DFT results

We ran GGA-PBEsol on alpha-magnesium and found that its density ρ is 1.792 g/cc, its mean nearest-neighbour distance is 3.159 angstrom, its cell parameter a is 3.182 angstrom, its c is 5.139 angstrom and its average nearest-neighbor distance at the 12-coordinate Mg site is 3.170 angstrom. In experiments on Mg (P63/mmc), the density is 1.74 g/cm³ (cast) and a = 3.2, c = 5.2 Å (hexagonal, 293 K).